DFT results

| Formula | Space group | Functional | Remark | Result |
|---|---|---|---|---|
| HfTaNbN3 | P3m1 | DFT-r2SCAN | - | volume 11 Å³/atom |
| monoclinic TaNb4Ru5 | P2/m | revTPSS | doubtful: it includes the strain energy of another functional's geometry | formation energy -0.2 eV/atom |
| rhombohedral TaMo2Ni | R-3m | PET-OMat-S (machine-learned potential) | - | formation energy 0.3 eV/atom |
| hexagonal Y3NiIn5 | P-62m | DFT-r2SCAN | - | elastic constant C33 119.7 GPa; elastic constant C44 65.26 GPa; Poisson's ratio (Hill average) 0.231; longitudinal speed of sound in a polycrystal 4.433 km/s; transverse speed of sound in a polycrystal 2.622 km/s; elastic Debye temperature 302.0 K |